{"compound": "gaseous SnCl2(OtBu)", "system": "name: (tert-butoxo)dichlorotin", "method": "G0W0@ωB97X-D3(BJ)//ωB97X-D3(BJ)", "remark": "not checked against measurements", "IE of occupied level 25, numbered from the top with degenerate levels merged [eV]": 30.4}
{"compound": "gaseous Ru(EtCp)Et(CO)", "system": "name: carbonyl(ethyl)(ethylcyclopentadienyl)ruthenium", "method": "G0W0@ωB97X-D3(BJ)//ωB97X-D3(BJ)", "remark": "not checked against measurements", "IE of occupied level 25, numbered from the top with degenerate levels merged [eV]": 27.1, "IE of occupied level 26, numbered from the top with degenerate levels merged [eV]": 33.3}